DFT results

Formula	Symmetry	Case	Theory	Result
orthorhombic HfGeSi	Cmcm, no. 63	element: Ge	PET-OMAD, harmonic (on a structure that the potential relaxed and DFT didn't)	frequency of the softest zone-centre optic mode with a machine-learning interatomic potential (negative when imaginary) 89 cm^-1; highest zone-centre mode wavenumber from an ML force field neglecting LO/TO splitting 298 cm^-1; lowest phonon frequency at cell-doubling wavevectors from a machine-learning potential (negative if imaginary) 61 cm^-1; largest imaginary phonon frequency from a machine-learning potential (given as negative, 0 if none) 0 cm^-1; highest phonon wavenumber calculated with a machine-learning force field 312 cm^-1; average vibrational frequency calculated with a machine-learned force field 191 cm^-1
tetragonal Cs<sub>6</sub>K<sub>2</sub>O	I4/mmm, no. 139	-	r2SCAN+rVV10	formation energy per atom -0.38 eV atom⁻¹